Simulation summary

HSE06@PBE predicts that a nanosheet of GaInS2 (remark: doubtful) has an E_vac − E_CBM of 4.21 eV.
DFT (PBE) gives Mg2ZnCdTe4 (P-4m2) (1 + 1 superlattice) an effective mass of electrons of 0.13 m₀.
HSE06 hybrid DFT predicts that a nanosheet of BiSbSe2Te (two monolayers in the same orientation, selenium above tellurium) (remark: doubtful: the result may have an error that comes from the set-up or the analysis) has an IP of 5.87 eV.
DFT (PBEsol) predicts that Cd2MgZnS2Se2 (P3m1) (1 + 1 superlattice) has a mean atomic volume of 24.5 Å3/atom.
SevenNet-l3i5+D3(BJ) (machine-learned potential) gives triclinic SnHf2SiO8 (P-1, no. 2) ((1+1) SL) a mean atomic volume of 11.2 Å3/atom.
HSE03 gives a nanosheet of lead iodide (180°-twisted bilayer, I-on-I stacking) an E_vac − E_CBM of 3.64 eV.
DFT (PBE) predicts that orthorhombic SnIn3Cu2Au2 (Pmm2, no. 25) has a lattice constant a of 3.717 angstrom, a length of lattice vector b of 4.214 angstrom, a unit-cell edge length c of 10.37 angstrom, a volumetric mass density of 10.06 g/cm3, a ⟨dNN⟩ of 2.745 angstrom and a mean separation ⟨d⟩ between copper and its 9 closest neighbors of 2.783 angstrom.
LAK predicts that trigonal HgTlPt2Mg2Si2 (P3m1, no. 156) ((1+1) SL) has an electronic density of states near the Fermi level (within about 0.4 eV) of 0.289 states/eV per atom.
r2SCAN meta-GGA gives monoclinic tantalum diarsenide (C2/m, no. 12) (remark: doubtful: it includes the strain energy of another functional's geometry) a formation energy per atom of -0.54 eV atom⁻¹.
PET-OMat-S (machine-learned potential) gives tetragonal IrGaRe6 (P4/mmm, no. 123) ((1+1) SL) a mean atomic volume of 14.9 Å3/atom.
HSE03 gives a nanosheet of cadmium chloride an IP of 8.78 eV.
r²SCAN+D3(BJ) gives a sheet of Bi2Se2Te (two layers, parallel, Se over Se) a calculated band gap of 1.29 eV.